the reaction CH₂CO* + O* → CHCO* + OH* on the Rh(111) surface was studied in harmonic transition-state theory on optB88-vdW//rev-vdW-DF2 (remark: the same calculation in rev-vdW-DF2 missed its lab check on barriers; a lower path, on which other bonds change too, may exist), where its log10 of the forward rate coefficient in s⁻¹ per surface site at 200 °C, for unit coverages of the reactants equals -0.2, its log10 of the forward rate coefficient in s⁻¹ per surface site at 300 °C, for unit coverages of the reactants equals 2.3, its log10 of the forward rate coefficient in s⁻¹ per surface site at 400 °C, for unit coverages of the reactants equals 4.0 and its log₁₀(k_−1/s⁻¹), reverse step, per site with θ = 1 for each reacting adsorbate, T = 300 °C equals 2.2. Within harmonic transition-state theory on optB88-vdW//rev-vdW-DF2, the surface reaction Ru(CH₃)(CO)_ads → Ru(CO)_ads + CH₃_ads over Ru(0001) (remark: the same calculation in rev-vdW-DF2 missed its lab check on barriers) is found to have a log₁₀ of the forward rate constant kf (s⁻¹) at 200 °C of 7.2, a log₁₀ of the forward rate constant kf (s⁻¹) at 300 °C of 8.1, a log₁₀ of the forward rate constant kf (s⁻¹) at 400 °C of 8.7 and a log₁₀(k_−1/s⁻¹), reverse step, per site with θ = 1 for each reacting adsorbate, T = 300 °C of 9.8. Within harmonic transition-state theory on r2SCAN+rVV10//rev-vdW-DF2, surface decomposition of CH₃NCCH₂* to CH₃NCCH* + H* on the Al termination of RuAl(100) (remark: the same calculation in rev-vdW-DF2 missed its lab check on barriers) is found to have a log₁₀ of the forward rate constant kf (s⁻¹) at 200 °C of 0.3, a log₁₀ of the forward rate constant kf (s⁻¹) at 300 °C of 2.6, a log₁₀ of the forward rate constant kf (s⁻¹) at 400 °C of 4.2, a log₁₀(k_−1/s⁻¹), reverse step, per site with θ = 1 for each reacting adsorbate, T = 300 °C of 7.3 and a log10 of the reactive uptake coefficient per gas-surface collision at T = 300 °C of 0.0. Within harmonic transition-state theory on rev-vdW-DF2, the reaction CH₃CH(CH₃)N* + O* → CH₃C(CH₃)N* + OH* on the Ni(111) surface (remark: this method missed its lab check on barriers) is found to have a log10 of the forward rate coefficient in s⁻¹ per surface site at 200 °C, for unit coverages of the reactants of 1.7, a log10 of the forward rate coefficient in s⁻¹ per surface site at 300 °C, for unit coverages of the reactants of 3.8, a log10 of the forward rate coefficient in s⁻¹ per surface site at 400 °C, for unit coverages of the reactants of 5.2 and a log₁₀(k_−1/s⁻¹), reverse step, per site with θ = 1 for each reacting adsorbate, T = 300 °C of 3.8. Within harmonic transition-state theory on RPBE//rev-vdW-DF2, the loss of one H atom from adsorbed CHNH to the Mo(321) surface, leaving HCN* and H* is found to have a log₁₀ of the forward rate constant kf (s⁻¹) at 200 °C of 1.4, a log₁₀ of the forward rate constant kf (s⁻¹) at 300 °C of 3.5, a log₁₀ of the forward rate constant kf (s⁻¹) at 400 °C of 4.9 and a log₁₀(k_−1/s⁻¹), reverse step, per site with θ = 1 for each reacting adsorbate, T = 300 °C of -4.6. Within harmonic transition-state theory on RPBE//rev-vdW-DF2, the elementary step Mo(NH₃)Br₂* → Mo(NH₂)Br₂* + H* on β-Mo₂N(001) (Mo/N termination) (remark: the barrier may be too low, as DFT didn't follow the whole path) is found to have a log₁₀ of the forward rate constant kf (s⁻¹) at 200 °C of 2.2, a log₁₀ of the forward rate constant kf (s⁻¹) at 300 °C of 4.0, a log₁₀ of the forward rate constant kf (s⁻¹) at 400 °C of 5.3 and a log₁₀(k_−1/s⁻¹), reverse step, per site with θ = 1 for each reacting adsorbate, T = 300 °C of 4.3. Within harmonic transition-state theory on RPBE//rev-vdW-DF2, the conversion of Co(CH₃C(O)CHC(CH₂)O)(acac)* to Co(acac)* plus CH₃C(O)CHC(CH₂)O* on a CoSi(100) slab with a mixed Co/Si top layer (acac: acetylacetonate) (remark: DFT didn't follow the whole path) is found to have a log₁₀ of the forward rate constant kf (s⁻¹) at 200 °C of 5.4, a log₁₀ of the forward rate constant kf (s⁻¹) at 300 °C of 6.8, a log₁₀ of the forward rate constant kf (s⁻¹) at 400 °C of 7.9 and a log₁₀(k_−1/s⁻¹), reverse step, per site with θ = 1 for each reacting adsorbate, T = 300 °C of -1.0. Within harmonic transition-state theory on r2SCAN+rVV10//rev-vdW-DF2, cyclo[CH(O)CH₂CHCHCHCH₂CH₂CH]* + O* → cyclo[CH(O)CH₂CHCHCHCHCH₂CH]* + OH* on Cu(111) (remark: the same calculation in rev-vdW-DF2 missed its lab check on barriers) is found to have a log10 of the forward rate coefficient in s⁻¹ per surface site at 200 °C, for unit coverages of the reactants of 7.6, a log10 of the forward rate coefficient in s⁻¹ per surface site at 300 °C, for unit coverages of the reactants of 8.6, a log10 of the forward rate coefficient in s⁻¹ per surface site at 400 °C, for unit coverages of the reactants of 9.3 and a log₁₀(k_−1/s⁻¹), reverse step, per site with θ = 1 for each reacting adsorbate, T = 300 °C of 3.7. scission of chemisorbed SiHI into adsorbed SiI and adsorbed H on CsCl-type RuSi(110) with Ru/Si termination was studied in harmonic transition-state theory on rev-vdW-DF2 (remark: this method missed its lab check on barriers), where its log₁₀ of the forward rate constant kf (s⁻¹) at 200 °C equals 10.5, its log₁₀ of the forward rate constant kf (s⁻¹) at 300 °C equals 11.0, its log₁₀ of the forward rate constant kf (s⁻¹) at 400 °C equals 11.4 and its log₁₀(k_−1/s⁻¹), reverse step, per site with θ = 1 for each reacting adsorbate, T = 300 °C equals 10.5. the surface reaction CH₃CH(C)NC(CH₃)O_ads → CH₃C(O)N_ads + CH₃CHC_ads over Co(0001) was studied in harmonic transition-state theory on rev-vdW-DF2 (remark: this method missed its lab check on barriers), where its log₁₀ of the forward rate constant kf (s⁻¹) at 200 °C equals 5.4, its log₁₀ of the forward rate constant kf (s⁻¹) at 300 °C equals 6.7, its log₁₀ of the forward rate constant kf (s⁻¹) at 400 °C equals 7.7 and its log₁₀(k_−1/s⁻¹), reverse step, per site with θ = 1 for each reacting adsorbate, T = 300 °C equals 2.3. the decomposition of chemisorbed or physisorbed SiHCl₃ to surface-bound SiHCl₂ and Cl on Co/Si-terminated CoSi₂(110) was studied in harmonic transition-state theory on optB88-vdW//rev-vdW-DF2 (remark: the same calculation in rev-vdW-DF2 missed its lab check on barriers; it probably has a faster way to split), where its log₁₀ of the forward rate constant kf (s⁻¹) at 200 °C equals 7.5, its log₁₀ of the forward rate constant kf (s⁻¹) at 300 °C equals 8.3, its log₁₀ of the forward rate constant kf (s⁻¹) at 400 °C equals 8.9, its log₁₀(k_−1/s⁻¹), reverse step, per site with θ = 1 for each reacting adsorbate, T = 300 °C equals 2.1 and its log10 of the reactive uptake coefficient per gas-surface collision at T = 300 °C equals -3.6. the reaction AlClF* → AlF* + Cl* on Al-terminated γ-TiAl(110) was studied in harmonic transition-state theory on optB88-vdW//rev-vdW-DF2 (remark: the same calculation in rev-vdW-DF2 missed its lab check on barriers), where its log₁₀ of the forward rate constant kf (s⁻¹) at 200 °C equals 8.0, its log₁₀ of the forward rate constant kf (s⁻¹) at 300 °C equals 8.9, its log₁₀ of the forward rate constant kf (s⁻¹) at 400 °C equals 9.5 and its log₁₀(k_−1/s⁻¹), reverse step, per site with θ = 1 for each reacting adsorbate, T = 300 °C equals 11.9.